DFT results

* wurtzite GaN, manganese-zinc pair (Mn$_{Ga}$–Zn$_{Ga}$), charge 0, spin 3/2, about Cs symmetry, nucleus: Ga with 4 N at 1.91 to 2.00 Å, 3.2 Å from the atom with the most spin, mean of 2 alike: DD-PBE0 on HSE06 geometries ⁶⁹Ga quadrupolar coupling constant C$_{Q}$ 16.8 MHz, spin-up minus spin-down electron count in the atom's Voronoi cell 0.010 electrons